DFT-HSE06 predicts that Ni substituting for Pt (11-fold site) in Pt2Si (space group P31m) (1 in 18) has a ΔE<sub>sub</sub> of 0.37 eV.
PET-OMat-S (machine-learned potential) gives Ni-site Pt in Cr<sub>3</sub>Ni (space group Pm-3n, cubic) (1-in-8 replacement) a ΔE<sub>sub</sub> of -0.17 eV.
r2SCAN+rVV10 predicts that Zr substituting for Nb in NbPt (space group P4/mmm) (1 in 16) (remark: doubtful: it includes the strain energy of another functional's geometry) has a ΔE<sub>sub</sub> of -0.42 eV.
DFT (LDA) predicts that In substituting for Ca (site 3 of 3) in breyite (CaSiO3) (space group P-1) (1 in 6) (remark: doubtful: it includes the strain energy of another functional's geometry) has a ΔE<sub>sub</sub> of 5.48 eV.
PET-OMat-S (machine-learned potential) predicts that Cu substituting for Ag (next to 2 Ag and 10 Au) in Au13Ag3 (space group Amm2) (1 in 6) has a ΔE<sub>sub</sub> of 0.19 eV.
DFT-HSE06 predicts that Sn-site Mg (next to 4 Au and 2 Sb) in AuSn<sub>3</sub>Sb<sub>2</sub> (space group I4/mmm, tetragonal) (1-in-15 replacement) has a ΔE<sub>sub</sub> of -0.47 eV.
r2SCAN+D3(BJ)-ATM gives Al-site Sn in Ga<sub>4</sub>AlAs<sub>4</sub>Sb (space group R3m, rhombohedral) (1-in-4 replacement) (remark: doubtful: it includes the strain energy of another functional's geometry) a ΔE<sub>sub</sub> of 1.71 eV.
mBEEF predicts that Co-site Ge (next to 3 B) in tau-Co<sub>23</sub>B<sub>6</sub> (1-in-23 replacement) (remark: doubtful: it includes the strain energy of another functional's geometry) has a ΔE<sub>sub</sub> of 0.85 eV.
DFT-PBEsol gives Mg-site Ge (6-fold site) in dimagnesium silicate (Mg<sub>2</sub>SiO<sub>4</sub>) (space group Cmc2<sub>1</sub>, orthorhombic) (1-in-20 replacement) a ΔE<sub>sub</sub> of 5.15 eV.
DFT (LDA) predicts that Te substituting for Bi (next to 3 Al and 1 Ga) in GaAlBi2 (space group R3m) (1 in 14) (remark: doubtful: it includes the strain energy of another functional's geometry) has a ΔE<sub>sub</sub> of -0.35 eV.
r2SCAN+D3(BJ)-ATM predicts that O-site As (2-fold site) in wolframite-type zinc tungsten oxide (1-in-16 replacement) (remark: doubtful: it includes the strain energy of another functional's geometry) has a ΔE<sub>sub</sub> of 6.59 eV.
DFT-HSE06 predicts that V substituting for Mo (14-fold site) in Ta2Mo3 (space group I4/mmm) (1 in 15) (remark: doubtful: it includes the strain energy of another functional's geometry) has a ΔE<sub>sub</sub> of 0.29 eV.
DFT-HSE06 predicts that Bi substituting for Hg in MgHgZnTe3 (space group Cm) (1 in 6) (remark: doubtful: it includes the strain energy of another functional's geometry) has a ΔE<sub>sub</sub> of 1.83 eV.
r2SCAN+rVV10 gives O-site S (site 2 of 4) in Ti<sub>3</sub>SnO<sub>8</sub> (space group P2, monoclinic) (1-in-16 replacement) a ΔE<sub>sub</sub> of 4.58 eV.
TM predicts that B-site Al (next to 2 N) in B<sub>5</sub>N<sub>2</sub>P<sub>2</sub>As (space group I-4m2, tetragonal) (1-in-25 replacement) (remark: doubtful: it includes the strain energy of another functional's geometry) has a ΔE<sub>sub</sub> of -0.16 eV.
LAK predicts that Bi-site Ge (next to 8 Bi and 4 Sr) in ordered Sr<sub>0.5</sub>Ca<sub>0.5</sub>Bi<sub>3</sub> (space group P4/mmm, tetragonal) (1-in-24 replacement) (remark: doubtful: it includes the strain energy of another functional's geometry) has a ΔE<sub>sub</sub> of 0.39 eV.
DFT-PBEsol predicts that Ti-site Ru (7-fold site) in Ti<sub>5</sub>Se<sub>4</sub> (space group I4/m, tetragonal) (1-in-15 replacement) has a ΔE<sub>sub</sub> of 1.54 eV.
DFT (LDA) predicts that Zr-site Pb (15-fold site) in Zr<sub>3</sub>AlS (space group Cmcm, orthorhombic) (1-in-18 replacement) (remark: doubtful: it includes the strain energy of another functional's geometry) has a ΔE<sub>sub</sub> of 2.17 eV.
r2SCAN+D3(BJ)-ATM predicts that N-site C (4-fold site) in beta-sodium azide (1-in-39 replacement) has a ΔE<sub>sub</sub> of 2.88 eV.
DFT-r2SCAN predicts that Mg-site Sn in MgTiGa<sub>2</sub> (space group P4/mmm, tetragonal) (1-in-8 replacement) has a ΔE<sub>sub</sub> of 0.98 eV.
PET-OMat-S (machine-learned potential) predicts that Mg-site Sn (site 3 of 3) in Mg<sub>5</sub>Ag<sub>6</sub>Al (space group C2/m, monoclinic) (1-in-10 replacement) has a ΔE<sub>sub</sub> of 0.54 eV.
DFT-HSE06 gives Te-site Bi in stannite Cu<sub>2</sub>HgSiTe<sub>4</sub> (space group I-42m, tetragonal) (1-in-16 replacement) a ΔE<sub>sub</sub> of 1.44 eV.
DFT-r2SCAN predicts that S-site F (site 1 of 4) in Bi<sub>3</sub>InS<sub>6</sub> (space group Cmc2<sub>1</sub>, orthorhombic) (1-in-24 replacement) (remark: doubtful) has a ΔE<sub>sub</sub> of -1.69 eV.
r2SCAN+D4 gives Tl-site Cd in KTlO<sub>2</sub> (space group R-3m, rhombohedral) (1-in-13 replacement) (remark: doubtful: it includes the strain energy of another functional's geometry) a ΔE<sub>sub</sub> of 0.62 eV.
DFT-PBEsol gives Ga substituting for Ge in HfTa2Ge2 (space group P4/mbm) (1 in 12) a ΔE<sub>sub</sub> of 0.01 eV.
DFT (LDA) predicts that Ir substituting for Pt in PtPd3P (space group C2/m) (1 in 6) (remark: doubtful: it includes the strain energy of another functional's geometry) has a ΔE<sub>sub</sub> of 0.67 eV.
DFT-HSE06 gives Cd-site Zn in Cs<sub>2</sub>CdS<sub>2</sub> (space group Ibam, orthorhombic) (1-in-6 replacement) a ΔE<sub>sub</sub> of -0.30 eV.
GAM predicts that Ti-site Zr in CaTi<sub>2</sub>O<sub>4</sub> (space group Cmcm, orthorhombic) (1-in-12 replacement) (remark: doubtful: it includes the strain energy of another functional's geometry) has a ΔE<sub>sub</sub> of -0.14 eV.
DFT-PBEsol predicts that Sc-site Y in wolframite-type scandium orthotantalate (space group P2/c, monoclinic) (1-in-4 replacement) has a ΔE<sub>sub</sub> of -0.12 eV.
BEEF-vdW gives Zn substituting for Pb (site 2 of 2) in Pb3O4 (space group Pbam) (1 in 12) (remark: doubtful: this method may have relaxed the cell to another structure than the given one) a ΔE<sub>sub</sub> of 0.20 eV.
optPBE-vdW gives In-site Ga in Mg<sub>3</sub>RhIn<sub>3</sub> (space group P6<sub>3</sub>/mmc, hexagonal) (1-in-12 replacement) a ΔE<sub>sub</sub> of 0.00 eV.
PET-OMat-S (machine-learned potential) predicts that P-site Si (site 2 of 2) in InGa<sub>2</sub>PAs<sub>2</sub> (space group P3m1, trigonal) (1-in-8 replacement) has a ΔE<sub>sub</sub> of 1.14 eV.